DFT results

Calculations on the complex formed by a B substitutional on C and a Si vacancy (B_C–V_Si) in 4H-SiC (at the hexagonal Si site and the quasi-cubic C site, total magnetic moment 1 μB (charge +2) and 0 μB (charge +1), metastable state of charge +1) with DD-r2SCAN (remark: it has rearranged away from the named sites; a lower state was found; one charge is never the lowest (negative U); the same atoms are lower as another defect; the carrier moves to other atoms on the way, and a lower barrier may exist; such barriers missed their lab check, and real ones can be far lower) yield a Marcus capture barrier (hole capture at charge +1) of 0.91 eV.

Calculations on the complex formed by a C substitutional on O and a Sn substitutional on Hf (C_O–Sn_Hf) in monoclinic HfO₂ (O site, CN = 3 (Hf), d_avg = 2.08 Å, M = 1 μB (q = +1), 2 μB (q = 0)) with HSE06 (remark: one charge is never the lowest (negative U); the spin is unsure; other motions may carry the capture; one vibration describes it poorly; the host also self-traps holes; from an extrapolated curve; such barriers missed their lab check, and real ones can be far lower) yield a Marcus capture barrier (hole capture at charge 0) of 0.00 eV.

With DD-r2SCAN, we obtain for the complex formed by a substitutional Al dopant and a Cr interstitial defect (Al_Si–Crᵢ) in Si-I (total magnetic moment 4 μB for q = +1 and 5 μB for q = 0) (remark: the carrier changes its orbital on the way; such barriers missed their lab check, and real ones can be far lower) a Marcus capture barrier (hole capture at charge 0) of 0.17 eV.

With r2SCAN, we obtain for an As substitutional on O (As_O) in monoclinic ZrO₂ (oxygen site having 3 zirconium neighbours, mean distance 2.09 Å, excess of spin-up over spin-down worth 1 μB at charge +6 and 0 μB at charge +5, charge +5 relaxed to a metastable form) (remark: it has rearranged away from the named sites; one charge is never the lowest (negative U); an unsure charge correction; the host also self-traps holes; from an extrapolated curve; such barriers missed their lab check, and real ones can be far lower) a Marcus capture barrier (hole capture at charge +5) of 0.16 eV.

Calculations on Zn on In's site next to a vacancy of In in bixbyite In2O3 (space group Ia-3) (on the In site with 6 O neighbours at a mean 2.18 Å and the In site with 6 O neighbours at a mean 2.19 Å, net spin 2 μB at charge 0 and 1 μB at charge -1) with HISS (remark: a lower electronic state was found; the host also self-traps holes; such barriers missed their lab check, and real ones can be far lower) yield a Marcus capture barrier (hole capture at charge -1) of 0.01 eV.

With HISS, we obtain for a Mo substitutional on Ga (Mo_Ga) in β-Ga₂O₃ (gallium site having 6 oxygen neighbours, mean distance 2.00 Å, excess of spin-up over spin-down worth 0 μB at charge +3 and 1 μB at charge +2, charge +3 relaxed to a metastable form) (remark: such barriers missed their lab check, and real ones can be far lower) a Marcus capture barrier (electron capture at charge +3) of 1.49 eV.

With DD-r2SCAN, we obtain for a Co substitutional on La (Co_La) in hexagonal La₂O₃ (space group P3̄m1) (total magnetic moment 4 μB for q = 0 and 3 μB for q = -1) (remark: the host also self-traps holes; such barriers missed their lab check, and real ones can be far lower) a Marcus capture barrier (hole capture at charge -1) of 0.28 eV.

Calculations on Ge on Ga's site next to a vacancy of Ga in wurtzite GaN (space group P63mc) (net spin 3 μB at charge +1 and 2 μB at charge 0) with HSE06 (remark: the spin is unsure; such barriers missed their lab check, and real ones can be far lower) yield a Marcus capture barrier (hole capture at charge 0) of 0.09 eV.

With HSE06, we obtain for the complex formed by a Mg substitutional on Hf and a H interstitial defect (Mg_Hf–Hᵢ) in ordered Hf₀.₅Zr₀.₅O₂ (space group Pc) (total spin moment of 1 μB in the 0 charge state and 0 μB in the -1 charge state, with a metastable structure in the -1 charge state) (remark: one charge is never the lowest (negative U); from an extrapolated curve; such barriers missed their lab check, and real ones can be far lower) a Marcus capture barrier (electron capture at charge 0) of 2.08 eV.